When Cs2HgP2S6 [R-3m] is calculated with r²SCAN+rVV10, the nearest-neighbour P–S distance is 2.02 Å, the nearest-neighbour Hg–S distance is 2.77 Å and the nearest-neighbour Cs–S distance is 3.51 Å. We ran r2SCAN on Mg4IrAu2 [R-3m] and found that its nearest-neighbour Mg–Au distance is 2.73 Å and its nearest-neighbour Mg–Ir distance is 2.75 Å. When La2YAu2 [P4/mbm] is calculated with r2SCAN, the nearest-neighbour La–Au distance is 3.12 Å and the nearest-neighbour Y–Au distance is 3.28 Å. We ran r2SCAN on CaMgNi2Ge2 [P-3m1] and found that its nearest-neighbour Ni–Ge distance is 2.43 Å, its nearest-neighbour Mg–Ni distance is 2.60 Å and its nearest-neighbour Ca–Ge distance is 3.11 Å. We ran r²SCAN+rVV10 on C16H9MnO6 [P-1] and found that its nearest-neighbour H–O distance is 1.02 Å, its nearest-neighbour H–C distance is 1.08 Å, its nearest-neighbour C–O distance is 1.15 Å, its NN C–C separation is 1.38 Å and its nearest-neighbour Mn–C distance is 1.77 Å. We ran r2SCAN on ordered W0.25Mo0.75 [Cm] and found that its NN Mo–Mo separation is 2.73 Å and its nearest-neighbour W–Mo distance is 2.73 Å. We ran r2SCAN on MgH2F6 [C2/c] and found that its nearest-neighbour H–F distance is 1.02 Å, its NN F–F separation is 1.40 Å and its nearest-neighbour Mg–F distance is 1.98 Å. We ran r2SCAN on KH3As4O12 [P1] and found that its nearest-neighbour H–O distance is 0.98 Å, its nearest-neighbour As–O distance is 1.64 Å and its nearest-neighbour K–O distance is 2.84 Å. We ran r2SCAN on Cs3SrCa2F9 [P-3m1] and found that its nearest-neighbour Ca–F distance is 2.24 Å, its nearest-neighbour Sr–F distance is 2.39 Å and its nearest-neighbour Cs–F distance is 3.23 Å. We ran r2SCAN on Rb3Cd2PdF9 [P-3m1] and found that its nearest-neighbour Pd–F distance is 2.17 Å, its nearest-neighbour Cd–F distance is 2.20 Å and its nearest-neighbour Rb–F distance is 3.07 Å. We ran r2SCAN on BiAlRhO6 [P-31c] and found that its nearest-neighbour Al–O distance is 1.89 Å, its nearest-neighbour Rh–O distance is 1.96 Å and its nearest-neighbour Bi–O distance is 2.17 Å. We ran r²SCAN+rVV10 on Na2PaTe3 [C2/m] and found that its nearest-neighbour Pa–Te distance is 3.09 Å and its nearest-neighbour Na–Te distance is 3.15 Å. When Zr4C2BiS [P-6m2] is calculated with r2SCAN, the nearest-neighbour Zr–C distance is 2.33 Å, the nearest-neighbour Zr–S distance is 2.69 Å and the nearest-neighbour Zr–Bi distance is 3.13 Å. We ran r2SCAN on Sc8PdAu2 [C2/m] and found that its nearest-neighbour Sc–Au distance is 2.70 Å and its nearest-neighbour Sc–Pd distance is 2.73 Å. We ran r2SCAN on B2 cesium fluoride and found that its nearest-neighbour Cs–F distance is 3.15 Å. When BaCaAuSi3 [Fmmm] is calculated with r2SCAN, the NN Si–Si separation is 2.32 Å, the nearest-neighbour Au–Si distance is 2.44 Å, the nearest-neighbour Ca–Si distance is 3.29 Å and the nearest-neighbour Ba–Si distance is 3.41 Å.